Calculated properties

RPBE on rescaled r2SCAN geometries predicts that the H–vacancy complex in Hf (No. 194) (remark: not checked against measurements) has a log10 of the vacancies per host atom needed to trap half of the H (100 °C) of -6.7, a log10 of the vacancies per host atom needed to trap half of the H (400 °C) of -3.8 and a log10 of the vacancies per host atom needed to trap half of the H (800 °C) of -2.5.